Simulation summary

PBEsol run on Sn₂Cu₅Ag [Pm], -2% equibiaxial strain in (010) finished: energy relative to the unstrained cell = 5.275 meV/atom, mean in-plane stress, positive in tension = -3.124 GPa
vdW-DF-cx run on Sn₈CuAu [C222], ε = +1.6% along [010], all other strain components zero finished: energy relative to the unstrained cell = 1.516 meV/atom, uniaxial stress, positive in tension = 1.191 GPa
SCAN run on Au2Pb [Fd-3m], +2.4% biaxial strain in the (110) plane (remark: doubtful) finished: energy relative to the unstrained cell = 6.978 meV/atom
PET-OMat-S (machine-learned potential) run on Al₂CuNi [P2/m], -0.5% equibiaxial strain in (001) finished: energy relative to the unstrained cell = 0.519 meV/atom, mean in-plane stress, positive in tension = -1.304 GPa